Compound & System & Functional & Remark & Result \\
\hline
the gas-phase reaction MoBr4 + SiH4 → MoHBr3 + SiH3Br & - & CCSD(T)//PBE0-D3(BJ) & not checked against measurements & ΔrH(298 K) 33.7 kJ/mol \\
the gas-phase reaction RhCp(CO)2 + H2 → RhH(CO)2 + CpH & - & CCSD(T)//PBE0-D3(BJ) & not checked against measurements & ΔrH(298 K) 188.2 kJ/mol \\
insertion reaction TaCl$_{5}$ + SiCl$_{2}$ → Ta(SiCl$_{3}$)Cl$_{4}$ in the gas phase & - & CCSD(T)//ωB97X-D3(BJ) & the same calculation in ωB97M-V missed its lab check on transition metals' reaction enthalpies & reaction enthalpy ΔH$_{r}$ (298 K) -111.8 kJ/mol \\
gas-phase reaction Al(vinyl)Cl2 → AlHCl2 + C2H2 & - & ωB97M-V//PBE0-D3(BJ) & not checked against measurements & ΔrH(298 K) 188.5 kJ/mol; reaction Gibbs energy, Δ$_{r}$G, at T = 298 K and p = 1 bar 148 kJ/mol; reaction Gibbs energy, Δ$_{r}$G, at T = 500 K and p = 1 bar 119 kJ/mol; reaction Gibbs energy, Δ$_{r}$G, at T = 700 K and p = 1 bar 90 kJ/mol \\
gas-phase reaction Al(C2H5)2(MeCp) → AlH(C2H5)(MeCp) + C2H4 & - & r²SCAN+rVV10//PBE0-D3(BJ) & the same calculation in ωB97M-V missed its lab check & heat of reaction, ΔH, at 298 K 119.8 kJ/mol \\
gas-phase silylation MoH2Cp2 + SiH2Cl2 → MoH(SiHCl2)Cp2 + H2 & - & PW6B95-D3(BJ)//ωB97X-D3(BJ) & not checked against measurements & reaction enthalpy ΔH$_{r}$ (298 K) -75.9 kJ/mol \\
gas-phase reaction Sr(hfac)2 + H2O → Sr(OH)(hfac) + Hhfac & hfac: hexafluoroacetylacetonato & PBE0-D3(BJ) & not checked against measurements & ΔrH(298 K) 147.8 kJ/mol; entropy change of the reaction at 298 K and 1 bar 56 J/(mol K) \\
the gas-phase reaction Te(SiMe3)2 + HF → Te(SiMe3)F + SiHMe3 & - & PBE0-D3(BJ) & not checked against measurements & ΔrH(298 K) 133.8 kJ/mol; entropy change of the reaction at 298 K and 1 bar 41 J/(mol K) \\
gas-phase reaction SbH2(NiPr2) → SbH + HNiPr2 & - & r²SCAN-D4//PBE0-D3(BJ) & not checked against measurements & ΔrH(298 K) 57.9 kJ/mol \\
gas-phase reaction MoO2Br2 + SiH3OH → MoO(OSiH3)(OH)Br2 & second reactant: a molecular model of a lone silanol, in its smallest model; surface modeled: silica & ωB97M-V//ωB97X-D3(BJ) & not checked against measurements & reaction enthalpy ΔH$_{r}$ (298 K) -17.0 kJ/mol; Gibbs free energy of reaction at 100 °C and 1 bar 43.8 kJ/mol; Gibbs free energy of reaction at 200 °C and 1 bar 60.7 kJ/mol; Gibbs free energy of reaction at 300 °C and 1 bar 77.4 kJ/mol; Gibbs free energy of reaction at 400 °C and 1 bar 94.0 kJ/mol \\
gas-phase oxidative addition Rh(acac)(cod) + HI → RhH(acac)(cod)I & acac: acetylacetonate, cod: 1,5-cyclooctadiene & PBE0-D3(BJ)//ωB97X-D3(BJ) & the same calculation in ωB97M-V missed its lab check on transition metals' reaction enthalpies & reaction enthalpy ΔH$_{r}$ (298 K) -33.1 kJ/mol \\
the gas-phase reaction Nb(OEt)5 + NH3 → Nb(NH2)(OEt)4 + EtOH & - & ωB97M-V//PBE0-D3(BJ) & not checked against measurements & ΔrH(298 K) 50.2 kJ/mol; reaction Gibbs energy, Δ$_{r}$G, at T = 298 K and p = 1 bar 43 kJ/mol; reaction Gibbs energy, Δ$_{r}$G, at T = 500 K and p = 1 bar 35 kJ/mol; reaction Gibbs energy, Δ$_{r}$G, at T = 700 K and p = 1 bar 27 kJ/mol \\
gas-phase reaction WCl6 + H2O → WCl5(OH) + HCl & - & r²SCAN-D4//PBE0-D3(BJ) & not checked against measurements & ΔrH(298 K) -9.1 kJ/mol \\
gas-phase reaction GeCl3(NEtMe) → GeHCl3 + MeN=CHMe & - & PBE0-D3(BJ) & not checked against measurements & ΔrH(298 K) 104.5 kJ/mol; entropy change of the reaction at 298 K and 1 bar 166 J/(mol K) \\
the gas-phase reaction cyclo[CH2CH2CH2CH2CH2CH2CH2CH2] → cyclo[CH2CH2CH2CH2CH2CH2CH2CH] + H & - & rev-vdW-DF2//PBE0-D3(BJ) & - & heat of reaction, ΔH, at 298 K 384.8 kJ/mol \\
gas-phase reaction Zr(OMe)4 → ZrH(OMe)3 + HCHO & - & r²SCAN-D4//PBE0-D3(BJ) & not checked against measurements & ΔrH(298 K) 259.0 kJ/mol \\